DFT-r2SCAN run on Si substituting for Ti at the Σ5 (310)[001] symmetric tilt grain boundary in rock-salt TiN, Ti substitutional site, 2.1 Å off the boundary plane, 1 solute/0.57 nm² (remark: not checked against measurements) finished: segregation energy from a substitutional site in bulk TiN (negative if bound) = -0.46 eV